{"formula": "subsurface interstitial F under the N-terminated ε-TaN(10-11) surface", "case": "most favorable subsurface site in the 2.15–4.3 Å depth range for the most weakly adsorbed atom at a coverage of 4.8 F atoms per nm² (4 per supercell), the rest left on the surface", "xc": "r2SCAN+rVV10 on rescaled rev-vdW-DF2 geometries", "remark": "the same calculation in rev-vdW-DF2 missed its lab check on pure metals", "energy relative to adsorbed F [eV]": 3.24}